First-principles data

| Formula | Space group | Case | Method | Remark | Result |
|---|---|---|---|---|---|
| Fe2Pt9In | P4/mmm | - | DFT-r2SCAN | - | elastic constant (C11) 322 GPa; elastic constant (C12) 192 GPa; elastic constant (C13) 197 GPa; elastic constant (C33) 312 GPa; elastic constant (C44) 99.1 GPa; elastic constant (C66) 96.9 GPa |
| Mg5Au2In4 | Pbam | - | DFT-r2SCAN | - | volume 21 Å³ per atom |
| Li4NpS5 | I4/m | - | DFT-r2SCAN | - | nearest neighbours (Np–S) 2.49 Å; nearest neighbours (Li–S) 2.53 Å |
| Sr3Al2As4 | C2/c | - | r²SCAN+rVV10 | - | bulk modulus 51 GPa |
| Sr2ZnGaN | P21/m | - | DFT-r2SCAN | metallic, and in good metals electrons carry most of the heat | bulk over shear modulus 2.20; longitudinal sound speed 3.91 km/s; transverse sound speed 2.08 km/s; mean sound speed 2.32 km/s; Debye temperature 240 K; minimum lattice thermal conductivity 0.54 W/(m K) |
| LaPd2Al9 | I41/amd | - | DFT-r2SCAN | - | interband ε2 (3 eV) 17; interband ε2 (5 eV) 6.8 |
| Gd2Pd6Si | R-3m | 155Gd Mössbauer spectrum | DFT-r2SCAN | - | isomer shift against a source in SmPd3 (Gd) 0.23 mm/s; quadrupole coupling (Gd) 0.83 mm/s; field gradient Vzz (Gd) 1.88 ×10²¹ V/m²; field gradient's asymmetry (Gd) 0.00 |
| La2Pd3AuAl4 | P-4m2 | - | DFT-r2SCAN | - | volume 20 Å³ per atom |
| Sr5LaIn6 | Cmmm | - | DFT-r2SCAN | - | colour CIELAB (L*) 83; colour CIELAB (a*) -1; colour CIELAB (b*) 1; colour CIELAB (C*) 2 |
| La8Bi5Te | I-4 | - | r²SCAN+rVV10 | - | field gradient Vzz (Te) 8.75 ×10²¹ V/m²; field gradient's asymmetry (Te) 0.00 |
| Li4InRh3O8 | R-3m | - | r²SCAN shifted to the HSE06 gap | - | refractive index at 589 nm (across c) 2.41; refractive index at 589 nm (along c) 2.18 |
| RbPbPS4 | Pnma | - | r²SCAN+rVV10 | - | bulk over shear modulus 3.34; longitudinal sound speed 2.73 km/s; transverse sound speed 1.26 km/s; mean sound speed 1.42 km/s; Debye temperature 142 K; minimum lattice thermal conductivity 0.33 W/(m K) |
| K2Zr(C2O4)3·2H2O | C2/c | - | r²SCAN+rVV10 | - | mean electron effective mass 4.80 electron masses |
| Cr2RhPt | Pmm2 | - | DFT-r2SCAN | - | states at the Fermi level 0.74 per eV per atom |
| CsMnThS3 | Cmcm | - | r²SCAN+rVV10 | - | magnetisation 0.28 T; spin polarisation at Fermi level -100 % |
| Ag2Au5Al2 | C2/m | - | DFT-r2SCAN | - | mean Bader basin volume (Ag) 15.9 Å³; mean Bader basin volume (Au) 21.9 Å³; mean Bader basin volume (Al) 7.0 Å³ |
| CaLa2Pd9 | P4/mmm | - | DFT-r2SCAN | - | electrons per atom (filled shells, La 5d) 2.2; band centre from the Fermi level (filled shells, La 5d) -2.93 eV; electrons per atom (filled shells, La 4f) 0.3; band centre from the Fermi level (filled shells, La 4f) -2.31 eV; electrons per atom (filled shells, Pd 4d) 9.4; band centre from the Fermi level (filled shells, Pd 4d) -2.43 eV |
| CeCuNpS4 | P21/m | - | DFT-r2SCAN | - | electrons per atom (filled shells, Ce 5d) 1.7; electrons per atom (filled shells, Ce 4f) 1.2; band centre from the Fermi level (filled shells, Ce 4f) -0.28 eV; electrons per atom (filled shells, Cu 3d) 9.6; band centre from the Fermi level (filled shells, Cu 3d) -3.05 eV; electrons per atom (filled shells, Np 6d) 2.0 |
| LaIn2Bi | P4/mmm | - | r²SCAN+rVV10 | - | field gradient Vzz (La) -0.30 ×10²¹ V/m²; field gradient's asymmetry (La) 0.00; quadrupole coupling size (La) 1.51 MHz; highest NQR line (La) 0.323 MHz; field gradient Vzz (In) -12.1 ×10²¹ V/m²; field gradient's asymmetry (In) 0.79 |
| Sc3PdAl2 | P4/mmm | - | DFT-r2SCAN | - | states at the Fermi level per eV per atom of its element (Sc 3d) 0.51; states at the Fermi level per eV per atom of its element (Pd 4d) 0.18; states at the Fermi level per eV per atom of its element (Al 3p) 0.17 |
| C18H14Cl4CuN4O10 | P-1 | - | r²SCAN+rVV10 | - | electrons per atom (filled shells, N 2p) 3.2; band centre from the valence band top (filled shells, N 2p) -6.43 eV; electrons per atom (filled shells, H 1s) 0.5; band centre from the valence band top (filled shells, H 1s) -7.59 eV; electrons per atom (filled shells, Cl 3p) 5.1; band centre from the valence band top (filled shells, Cl 3p) -3.72 eV |
| Ba2GaF8 | P-1 | - | DFT-r2SCAN | - | nearest neighbours (Ga–F) 1.87 Å; nearest neighbours (F–F) 2.43 Å; nearest neighbours (Ba–F) 2.65 Å |
| V4CrRu | Cmmm | - | DFT-r2SCAN | - | volume 13 Å³ per atom |
| Zr3PdPt2ZnIn2 | Amm2 | - | DFT-r2SCAN | - | quadrupole coupling size (Zn) 3.97 MHz; highest NQR line (Zn) 1.12 MHz; field gradient Vzz (In) 6.67 ×10²¹ V/m²; field gradient's asymmetry (In) 0.62; quadrupole coupling size (In) 124 MHz; highest NQR line (In) 20.1 MHz |